| Compound | Space group | Case | Method | Remark | Result |
|---|---|---|---|---|---|
| cesium lithium gold bromide CsLi2Au3Br6 | C2/m, No. 12 | - | DFT-HSE06 | - | calculated minimum direct energy gap 3.845 eV |
| Zn2Hg2SeTe3 | P3m1 | -0.8% biaxial strain in the (10-10) plane | DFT-PBEsol | without LO-TO splitting | highest Γ-point phonon frequency 189 cm⁻¹ |